DFT results

PBEsol run on GaCo2Sc3 (P4/mmm), spins ferromagnetic finished: density of states N(E) averaged over approximately E_F ± 0.4 eV = 0.562 states/eV per atom, degree of spin polarisation around E_F = 11.57 %, maximum atom-resolved spin moment = 0.499 Bohr magnetons
PBEsol run on NiAl2 (Pnma) finished: density of states N(E) averaged over approximately E_F ± 0.4 eV = 0.259 states/eV per atom
WC run on Al4YLaCa2Si4 (C2/m) finished: density of states N(E) averaged over approximately E_F ± 0.4 eV = 0.417 states/eV per atom
HSE06 run on Ni2NpSi2 (I4/mmm), +1.5% biaxial strain in the (110) plane (remark: doubtful: the average over energy may be far from the value at the Fermi level itself, and can even change the other way) finished: density of states N(E) averaged over approximately E_F ± 0.4 eV = 0.500 states/eV per atom
HSE06 run on Pb2W2S5Se3 (P3m1) finished: density of states N(E) averaged over approximately E_F ± 0.4 eV = 0.249 states/eV per atom
HSE06 run on Al8Cu2Ni3Rh3 (P4/mmm) finished: density of states N(E) averaged over approximately E_F ± 0.4 eV = 0.275 states/eV per atom
OFR2 run on Pt4SnS7Se3 (P3m1), at 3 GPa finished: density of states N(E) averaged over approximately E_F ± 0.4 eV = 0.130 states/eV per atom
r2SCAN run on Sn3Cu2Ag2Pd5 (Imm2), +2.4% uniaxial strain along [001], other dimensions held finished: density of states N(E) averaged over approximately E_F ± 0.4 eV = 0.358 states/eV per atom, E_strain = 3.473 meV per atom, uniaxial normal stress (compression negative) = 2.756 GPa
LDA run on Mo3TiSe2Te6 (P3m1), -0.5% biaxial strain in the (0001) plane finished: density of states N(E) averaged over approximately E_F ± 0.4 eV = 0.323 states/eV per atom
TM run on Ag2LaSrSi2 (Pmma), on the lattice of SrLaZn2Si2 finished: density of states N(E) averaged over approximately E_F ± 0.4 eV = 0.462 states/eV per atom
MS1 run on USb2 (P4/nmm) (remark: doubtful: the cells may be in different spin or electronic states, so their differences needn't come from the stated change) finished: density of states N(E) averaged over approximately E_F ± 0.4 eV = 2.072 states/eV per atom, maximum atom-resolved spin moment = 1.941 Bohr magnetons; vs lab value: ordered moment 1.9 μB (ZrSiS type, for U)
TM run on PtNiTa (C2/m), at 1.5 GPa (remark: doubtful: the average over energy may be far from the value at the Fermi level itself, and can even change the other way) finished: density of states N(E) averaged over approximately E_F ± 0.4 eV = 0.464 states/eV per atom
PBEsol run on AlW5Ta6 (Immm) finished: density of states N(E) averaged over approximately E_F ± 0.4 eV = 0.664 states/eV per atom, shear modulus (VRH average) = 97.37 GPa, Young's modulus (Voigt–Reuss–Hill average) = 257.9 GPa, Hill-averaged Poisson ratio = 0.324, aggregate compressional wave velocity V_P = 4.693 km s⁻¹, aggregate shear-wave velocity V_S = 2.393 km s⁻¹
HSE06 run on SnIn7Pt4Rh2 (Pm), +0.8% uniaxial strain along [100] finished: density of states N(E) averaged over approximately E_F ± 0.4 eV = 0.399 states/eV per atom
PBEsol run on Ga4V (Im-3m) finished: density of states N(E) averaged over approximately E_F ± 0.4 eV = 0.840 states/eV per atom, degree of spin polarisation around E_F = -16.43 %, maximum atom-resolved spin moment = 0.469 Bohr magnetons
HSE06 run on Pt2Co7Y3 (R-3m) finished: density of states N(E) averaged over approximately E_F ± 0.4 eV = 0.348 states/eV per atom, degree of spin polarisation around E_F = 2.86 %, maximum atom-resolved spin moment = 2.104 Bohr magnetons
PBEsol run on Al2ScSiNO (R-3m) finished: density of states N(E) averaged over approximately E_F ± 0.4 eV = 0.476 states/eV per atom
r2SCAN run on PbY6Ge3Si4 (P1), -4.5% biaxial strain in the (001) plane, other dimensions held finished: density of states N(E) averaged over approximately E_F ± 0.4 eV = 0.377 states/eV per atom, E_strain = 69.11 meV per atom, average in-plane stress (tensile positive) = -12.29 GPa
LDA+SOC run on Al9NiRu2Ta4 (P4mm), -4.5% biaxial strain in the (001) plane finished: density of states N(E) averaged over approximately E_F ± 0.4 eV = 0.596 states/eV per atom
r2SCAN run on Sn3In5AuCu3 (Cm) finished: density of states N(E) averaged over approximately E_F ± 0.4 eV = 0.321 states/eV per atom
vdW-DF-C09 run on Zr5SSe5Te4 (P3m1) finished: density of states N(E) averaged over approximately E_F ± 0.4 eV = 0.297 states/eV per atom
r²SCAN+D3(BJ)-ATM run on SnZn5Ca5Li (Imm2) finished: density of states N(E) averaged over approximately E_F ± 0.4 eV = 0.505 states/eV per atom
r²SCAN+SOC run on Pt7ZrCa2P3 (I-4m2) finished: density of states N(E) averaged over approximately E_F ± 0.4 eV = 0.335 states/eV per atom
PBEsol run on CaMgAg3AuIn2 (R-3m) finished: density of states N(E) averaged over approximately E_F ± 0.4 eV = 0.317 states/eV per atom